Calculated properties

When the dissociation of adsorbed SiH2Br into adsorbed SiHBr and H on Si/Ti-terminated C54 TiSi2(131) (a < b < c setting) is calculated with optB88-vdW//rev-vdW-DF2 (remark: not checked against measurements), the ΔE_rxn (species adsorbed separately) is -0.15 eV.
When dissociative electron capture by Al(NH2) in the gas phase to form Al⁻ and NH2 is calculated with CCSD(T)//ωB97X-D3(BJ) (remark: not checked against measurements), the thermochemical threshold at 0 K is 3.93 eV.
We ran r2SCAN+rVV10 on a gain peak (mostly the O-H stretch of OH bonded to two Hf) in the infrared difference spectrum (after less before, reacting groups only, field normal to the surface, 20 cm-1 line width) of the step OH* + CF3COOH → O2CCF3* + H2O on hydroxylated (-111) surface of monoclinic HfO2 with 2.3 terminal OH/nm² and 2.3 bridging OH/nm² (1.3 nm² surface cell) (remark: such values missed their lab check in r2SCAN+rVV10; the product may have lower forms) and found that its ν̃_harm is 3794 cm^-1.
When ZnO (wurtzite, P6_3mc) ((0001) growth plane, 0% biaxial strain) is calculated with PBEsol (remark: not checked against measurements), the ε⊥(0) relative to c at fixed strain is 10.02 and the low-frequency dielectric constant for E ∥ c, clamped cell is 10.87.
We ran ωB97M-V/SMD//B3LYP-D4 with no outer waters on the aqueous conversion of [In(C6H6O7)(H2O)4]⁺ (pentagonal bipyramidal, singlet, ligand bound by 1 alcohol OH and 2 carboxyl O, protonated at carboxyl O and coordinated alcohol O) to [In(C6H6O7)(H2O)3]⁺ (octahedral, singlet, ligand bound by 1 alcohol OH and 2 carboxyl O, protonated at carboxyl O and coordinated alcohol O) (balanced by liquid water; ligand, in any protonation state: citrate) (remark: not checked against measurements) and found that its ΔG° at 25 °C is -7.2 kJ mol⁻¹.
We ran optB88-vdW//rev-vdW-DF2 on the reaction CH2CCHCH* → CH2CCHC* + H* on Ir(111) (remark: not checked against measurements) and found that its ΔE_rxn (species adsorbed separately) is 0.04 eV.
We ran r2SCAN+rVV10 on the reaction C2H3O2* + H2O → AcOH + OH* at a full inhibitor layer of acetic acid (bound by AcOH → C2H3O2* + ½ H2; 7.6 per nm²) on bare Ru(0001) (1.57 nm² cell) and found that its dTS(H–O) of the bond formed in the reaction is 1.31 Å, its dTS(O–H) of the bond cleaved in the reaction is 1.11 Å, its shorter of the two scissile oxygen–ruthenium bond distances at the transition state is 2.07 Å, its longer of the two scissile O–Ru bond lengths in the TS geometry is 3.50 Å, its TS imaginary frequency (lower bound) is 191 cm^-1 and its zero-point correction to the activation energy measured from the separated reactants is 0.02 eV.
We ran r2SCAN on HfO2 in the tetragonal P42/nmc structure with Gd replacing 6.25% of the cations, charge-balanced by vacancies on 1.56% of the O sites (epitaxially strained to the (001) plane of the polar phase at +3% biaxial strain, in its own lowest-energy orientation, single Hf30Gd2O63 SQS) (remark: the same calculation in r2SCAN+rVV10 missed its lab check; the tetragonal cell is distorted, and is tetragonal only on average) and found that its mean static dielectric constant at fixed strain is 25.9, its strain-clamped static relative permittivity normal to the film, fourfold axis perpendicular to the film normal is 27.7, its lowest principal static dielectric constant at constant strain is 17.5, its intermediate principal value of the clamped static dielectric tensor is 27.2 and its highest principal static k value at fixed strain is 33.1.
When initially bare β-Si3N4(10-10), after replacing 1.5 N per nm² by 3 F each (1.32 nm² cell) is calculated with rev-vdW-DF2//r2SCAN+rVV10 (remark: a rebuilt layer, which a real surface needn't reach), the vacuum-level shift ΔE_vac from the unmodified surface, with the slab-interior potential as reference is 0.38 eV.
When the gas-phase reaction Rh(allyl)(CO)3 → Rh(allyl)(CO)2 + CO is calculated with a collision-limit estimate on ωB97M(2)//PBE0-D3(BJ) (remark: not checked against measurements), the log10 of an upper bound on the high-pressure rate constant in s⁻¹ at 200 °C is 11.9 and the log10 of an upper bound on the high-pressure rate constant in s⁻¹ at 300 °C is 12.9.
We ran ωB97X-D3(BJ) on the addition MoO2I2(g) + SiH4(g) → MoH(O)(SiH3O)I2(g) and found that its Hirshfeld charge of Mo in the first reactant is 0.75 e, its reacting Si-H bond distance in reactant 2 is 1.48 Å, its Si–H Mayer bond order in the second reactant (reacting bond) is 0.96 and its Hirshfeld (stockholder) charge of silicon in the second reactant is 0.29 e.
We ran ωB97M-V//ωB97X-D3(BJ) on the gas-phase dissociation YCl2(OEt)⁻ → YCl(OEt) + Cl⁻ (remark: not checked against measurements) and found that its E_diss at 0 K is 2.77 eV.
We ran ωB97M-V//ωB97X-D3(BJ) on the gas-phase dissociation AcOtBu⁻ (in loosely held pieces) → CH3C(O)OC(CH3)2 + CH3⁻ (parent molecule: tert-butyl acetate) (remark: not checked against measurements; the ion is at best metastable) and found that its E_diss at 0 K is 3.48 eV.
We ran DLPNO-CCSD(T)/CBS//B3LYP-D4 plus ωB97M-V/SMD solvation on aqueous-phase silicon–nitrogen bond scission by two HF in silicon nitride modeled as the Si(NH2)3-NH2 cluster (extra explicit H2O: 3, etchant: 1 mol/L, preassociated, mechanism: associative) (remark: this method missed its lab check) and found that its free energy of the pre-reaction complex with respect to the isolated reactants at 25 °C is -12.2 kJ mol⁻¹, its G_rel of the 1st TS (forming Si–F bond, 25 °C, zero at separated reactants) is 3.2 kJ mol⁻¹, its relative Gibbs energy of intermediate 1 (adduct, 25 °C, separated reactants = 0) is -50.1 kJ mol⁻¹, its relative Gibbs energy of TS2 (2 H transfers, 25 °C, separated reactants = 0) is -42.3 kJ mol⁻¹, its ΔG(IM2) relative to isolated reactants (adduct, T = 25 °C) is -89.8 kJ mol⁻¹ and its ΔG‡ for Si-N bond cleavage via TS3 measured from the separated reactants at 25 °C is -45.7 kJ mol⁻¹.
We ran HSE06 on r2SCAN geometries on a Ga atom (with a share of the trapped electrons; neighbours O at 1.87, 1.90 and 1.94 Å; nearest metal Ga at 2.39 Å; 4.55 Å from the defect) at interstitial H (charge -1; as a hydroxyl; nearest metals Ga at 2.5 Å, Ga at 2.5 Å, Ga at 2.8 Å, Ga at 3.0 Å and Ga at 3.0 Å) in amorphous Ga2O3 (remark: such values missed their lab check; a learned potential made the glass; metals trap two of the electrons, and in HSE06 such forms are almost never as stable as charge +1; includes a lasting rearrangement of the glass) and found that its ⁷¹Ga quadrupolar coupling constant C_Q is 16.2 MHz and its quadrupolar asymmetry is 0.51.
When the reaction Si-N + NH3 → Si-NH2 + H-N of one molecule with one Si-N bond in amorphous Hf2Si2O5N2 (at one 1.78 Å bond picked for a low transition state and for a low product, with the attacked Si bonded to 3 O and 1 N, and the leaving N to 3 Si at angles of 116° and 120° to the bond) is calculated with rev-vdW-DF2 on r2SCAN+rVV10 geometries (remark: barely checked against measurements; a learned potential made the glass; probably about 0.2 eV too low, to judge by coupled cluster on molecules; the search is unsure in glasses with a metal), the transition-state energy relative to the gas-phase molecule and pristine glass is 0.26 eV and the activation energy relative to the molecule's lowest-energy state next to the bond is 0.26 eV.
When one F atom adsorbed on clean p(2×2)-reconstructed Si(100) with asymmetric dimers is calculated with r2SCAN+rVV10 (remark: not checked against measurements), the Eb of the adatom relative to the free atom (negative = bound) is -5.650 eV.
We ran r2SCAN + transition-state theory on oxygen vacancy in amorphous indium–gallium–zinc oxide (In:Ga:Zn atomic ratio 3:1:1) (sample-averaged value) (remark: a learned potential made the glass; not checked against measurements) and found that its diffusion activation energy of the defect (charge state +2, 100–400 °C) is 1.23 eV.
When a free-standing 0.34 nm thick (110) film of PtAl [P213] (6 atomic layers, both faces Al-terminated and cut 0.65 Å above the next Al/Pt layer) is calculated with r2SCAN (remark: not checked against measurements), the excess energy with respect to bulk at 0 K is 0.929 eV atom⁻¹ and the energy relative to bulk, normalised to the nominal surface area (T = 0 K) is 1.77 J m⁻².
We ran optB88-vdW on rev-vdW-DF2 geometries on an ordered monolayer of the phosphonic acid C11H25O3P (R-PO(OH)2 → RPO3H* + ½ H2, R = undecyl) on unmodified cobalt (0001) (grafting density 3.81 molecules/nm², 1 per simulation cell) (remark: this kind of calculation missed its lab check; such changes were mostly too negative; noisy by about 0.05 eV) and found that its coating-induced work function change is -1.46 eV.
When Ta at an interstitial site (Ta_{i}) in cubic ordered InAs0.25P0.75 [P-43m] (ordered alloy, at the chemical-potential limit that minimizes the defect formation energy, μ_Ta = -1.38 eV referenced to the element) is calculated with r2SCAN+rVV10 with HSE06 band edges + a hydrogenic model with r2SCAN's band mass (remark: a lower state may be missing; not checked against measurements), the formation energy E_f of the defect with charge 0 for a Fermi level at the top of the valence band is 5.70 eV.
When interstitial H in amorphous In-Zn oxide (In:Zn = 1:5) is calculated with DD-PBE0 (remark: a learned potential made the glass; not checked against measurements), the standard deviation across samples of the (+1/-1) charge transition level, using the most stable site for each charge state (hydride only for charge -1) is 0.19 eV.
We ran HISS on N-doped amorphous In-Ga-O (one N_O, In:Ga = 2:1) (O site, d(O–In) = 2.12, 2.15, 2.24, 2.26 Å in the pristine structure) (remark: a learned potential made the glass; not checked against measurements, and a related check on crystals missed; one site in one model) and found that its O-vacancy filling reaction energy vs. ½N2 (q_empty = 0, q_filled = -1, EF at CBM, favorable below zero) is -0.62 eV and its O-vacancy filling reaction energy vs. ½N2 (q_empty = +2, q_filled = -1, EF at CBM, favorable below zero) is -0.92 eV.
When the reaction SiH4* → SiH3* + H* on Ni/Si-terminated NiSi(111) precovered with 1.3 (Cp) per nm² (supercell area of 1.54 nm²) is calculated with rev-vdW-DF2 (remark: this method missed its lab check on clean surfaces' barriers; the barrier may be too low, as DFT didn't follow the whole path), the activation barrier for the back reaction starting from separately adsorbed products is 1.38 eV and the apparent activation barrier, referenced to the gas-phase reactant is -0.16 eV.